Computed values

Compound & Space group & Case & Theory & Remark & net magnetic moment of the simulation cell (spin only) [μ_B] & Largest local spin magnetic moment μ$_{spin}$ [μ_B] \\
\hline
monoclinic ordered In$_{0.4}$Al$_{0.6}$Sb & Cm, no. 8 & neutral In-site vacancy (site 1 of 2), simulation box of 30 atoms & GGA-PBE & doubtful: the moment doesn't fit the electron count, so bands are partly filled on this k-mesh & 0.772 & 0.093 \\
Ge3N4 & P31c & neutral N vacancy (site 2 of 4), 28-atom cell & r2SCAN+rVV10 & - & 1 & 0.051 \\
Na2TaNbO6 & C2 & neutral Na vacancy (site 2 of 2), 30-atom cell & r2SCAN meta-GGA & - & 1 & 0.159 \\
layered perovskite caesium antimony bromide & - & Mg-for-Sb substitution, doped with 25% magnesium & GGA-PBE & doubtful & 0.314 & 0.029 \\